1. Cs2Ba2TiNb2O10 (space group Cmcm, no. 63): r2SCAN G 33 GPa, Young's modulus (Y) 84 GPa
2. TbCu4Ag (space group F-43m, no. 216): r2SCAN G 42 GPa, Young's modulus (Y) 113 GPa
3. LaRu2B2 (space group Fddd): r²SCAN+rVV10 G 59 GPa, Young's modulus (Y) 160 GPa
4. (CO2)3(BCl3) (space group P1): r²SCAN+rVV10 G 2 GPa, Young's modulus (Y) 7 GPa
5. Li4Hg16Zn13Mn2Se32 (space group Cmm2, no. 35): r²SCAN+rVV10 G 16 GPa, Young's modulus (Y) 43 GPa
6. NaCaGeTeSe2 (space group C2/m): r²SCAN+rVV10 G 17 GPa, Young's modulus (Y) 44 GPa
7. SnTe3 (space group C2/m, no. 12): r²SCAN+rVV10 G 15 GPa, Young's modulus (Y) 39 GPa
8. Rb3CuZn2Mo4O16 (space group I-42d): r2SCAN G 14 GPa, Young's modulus (Y) 36 GPa
9. Li4Ca3Si2N6 (space group C2/m, no. 12): r2SCAN G 78 GPa, Young's modulus (Y) 188 GPa
10. LiTi4S8 (space group F-43m): r2SCAN G 29 GPa, Young's modulus (Y) 74 GPa
11. OsInGa2 (space group Pmn21, no. 31): r²SCAN+rVV10 G 72 GPa, Young's modulus (Y) 181 GPa
12. Hf2NbMo2C4H (space group C2/m, no. 12): PBEsol G 162 GPa, Young's modulus (Y) 403 GPa